Computed values

protolytic elimination of HF from TiF4 + HCOOH to form Ti(HCOO)F3 in the gas phase by r²SCAN-D4//ωB97X-D3(BJ) (remark: the same calculation in ωB97M-V missed its lab check on transition metals' reaction enthalpies) => molar reaction enthalpy ΔrH at T = 298 K 38.2 kJ mol⁻¹
the gas-phase reaction Ge(OtBu)4 + H2O → Ge(OH)(OtBu)3 + tBuOH by ωB97M-V//PBE0-D3(BJ) (remark: not checked against measurements) => ΔH(298 K) of reaction 10.7 kJ mol⁻¹, G(products) − G(reactants) at 298 K and 1 bar -6 kJ mol⁻¹, G(products) − G(reactants) at 500 K and 1 bar -20 kJ mol⁻¹, G(products) − G(reactants) at 700 K and 1 bar -34 kJ mol⁻¹
the gas-phase oxidative addition Pt(CH3)2(CO) + H2 → PtH2(CH3)2(CO) by PBE0-D3(BJ)//ωB97X-D3(BJ) (remark: the same calculation in ωB97M-V missed its lab check on transition metals' reaction enthalpies; a species has a lower, rearranged form; strong spin-orbit coupling is left out; a species is a high-lying triplet, not what would really form) => molar reaction enthalpy ΔrH at T = 298 K 170.7 kJ mol⁻¹
gas-phase reaction PEt3 + NH3 → PEt2(NH2) + C2H6 by r²SCAN-D4//PBE0-D3(BJ) (remark: not checked against measurements) => ΔH(298 K) of reaction -21.1 kJ mol⁻¹